{"formula": "tetragonal BaPbRuGe2", "sg": "I4mm, tetragonal", "xc": "r²SCAN", "DOS within ~0.2 eV of EF [states/eV per atom]": 0.643}